Formula	Case	Method	Remark	Reaction energy ΔE of passivation by atom exchange with F2 molecules, for a Fermi level in the middle of the GaN band gap (ΔE < 0 if exothermic) [eV]	Passivation reaction energy (negative if exothermic) from 2 HF, releasing H2 (Fermi level at mid-gap of GaN) [eV]
(V_O + 2F) defect near the interface of HfO2 with the GaN(0001) substrate	0.8 Å into the amorphous HfO2 from interface 1, the Ga face, (0001), of GaN against HfO2	r2SCAN meta-GGA	one site in one model; includes a wider rearrangement of the stack; a lower structure may be missing; not checked against measurements	-8.92	-3.29